With DFT-r2SCAN, we obtain for Sc4ZrN5 (Immm) a colour CIELAB (L*) of 46, a colour CIELAB (a*) of -7, a colour CIELAB (b*) of -20 and a colour CIELAB (C*) of 21.
With DFT-r2SCAN, we obtain for RuBiAsO (P4/nmm) a colour CIELAB (L*) of 74, a colour CIELAB (a*) of -1, a colour CIELAB (b*) of 4 and a colour CIELAB (C*) of 4.
Calculations on Mg6AgSn (No. 123) with DFT-r2SCAN yield a colour CIELAB (L*) of 90, a colour CIELAB (a*) of -1, a colour CIELAB (b*) of 0.00 and a colour CIELAB (C*) of 1.
With DFT-r2SCAN, we obtain for Ti2NbP2 (No. 127) a colour CIELAB (L*) of 76, a colour CIELAB (a*) of 2, a colour CIELAB (b*) of 4 and a colour CIELAB (C*) of 4.
Calculations on Ca3Ni2Sn3 (No. 12) with DFT-r2SCAN yield a colour CIELAB (L*) of 75, a colour CIELAB (a*) of 2, a colour CIELAB (b*) of 8 and a colour CIELAB (C*) of 8.
Calculations on Pd7InSe2 (No. 139) with DFT-r2SCAN yield a colour CIELAB (L*) of 80, a colour CIELAB (a*) of 1, a colour CIELAB (b*) of 3 and a colour CIELAB (C*) of 3.
With DFT-r2SCAN, we obtain for HfZrMoPt (No. 216) a colour CIELAB (L*) of 79, a colour CIELAB (a*) of 2, a colour CIELAB (b*) of 4 and a colour CIELAB (C*) of 5.
With DFT-r2SCAN, we obtain for Sc2MgZrRh4 (No. 166) a colour CIELAB (L*) of 71, a colour CIELAB (a*) of 8, a colour CIELAB (b*) of 8 and a colour CIELAB (C*) of 12.
With DFT-r2SCAN, we obtain for Zr2AlN (No. 166) a colour CIELAB (L*) of 79, a colour CIELAB (a*) of -1, a colour CIELAB (b*) of 1 and a colour CIELAB (C*) of 1.
With DFT-r2SCAN, we obtain for CoNiAs2 (P-3m1) a colour CIELAB (L*) of 78, a colour CIELAB (a*) of 0.00, a colour CIELAB (b*) of 15 and a colour CIELAB (C*) of 15.
With r²SCAN+rVV10, we obtain for ordered TiTe0.5S1.5 (No. 6) a colour CIELAB (L*) of 67, a colour CIELAB (a*) of 1, a colour CIELAB (b*) of 4 and a colour CIELAB (C*) of 4.
With DFT-r2SCAN, we obtain for Zr9Ta4Pt (No. 194) a colour CIELAB (L*) of 79, a colour CIELAB (a*) of 3, a colour CIELAB (b*) of 2 and a colour CIELAB (C*) of 4.